Calculated properties

| Compound | System | Method | Remark | Result |
|---|---|---|---|---|
| splitting of the germanium model compound GeH(GeH₃)₂-GeH₃ at the Ge-Ge bond by the OH⁻ anion in water | 3 more waters included explicitly, 1 mol dm⁻³ etchant, proceeds directly with no adduct | ωB97M-V/C-PCM//B3LYP-D4 | this method missed its lab check; the change with temperature is unreliable; ωB97M-V's barriers for Ge and SiGe are far above those from measured etch rates | log10 of the reaction rate per bond in 1/s from the Eyring equation at 80 °C with 1 M etchant -4.3 |
| Cl at the Σ5 (210)[001] symmetric tilt grain boundary in fcc Ir | substituting for Ir, 1.21 solute atoms per nm² | LAK + Landauer transport | the same calculation in r2SCAN missed its lab check on pure metals' clean boundaries; may not be converged | solute contribution to the specific grain boundary resistance 0.048 fΩ m²; AR 0.535 fΩ m²; electron reflection coefficient R (mean) 51.9 %; ballistic Landauer conductance per unit area 0.9700 ×10¹⁵ S/m² |
| a free-standing (010) film of 6 cation layers cut from monoclinic (P21/c) Hf0.5Zr0.5O2 | Hf and Zr in alternate planes, with 4 H2O taken up on each face per 27 Å² cell | r2SCAN+rVV10 | not checked against measurements; some molecules are loosely bound and turn easily; sensitive to the arrangement of H | magnitude of the vacuum-level offset between the two faces 1.18 eV; ionization potential change ΔI compared with the bare slab (bulk valence band top to vacuum level, both faces averaged) -1.94 eV |
| the reaction MoCp(CO)2(NO)* + O* → MoCp(CO)(NO)* + CO2* on Mo(321) | - | r2SCAN+rVV10//rev-vdW-DF2 | this method puts whole depositions too far uphill | ΔE_rxn (species adsorbed separately) 1.00 eV |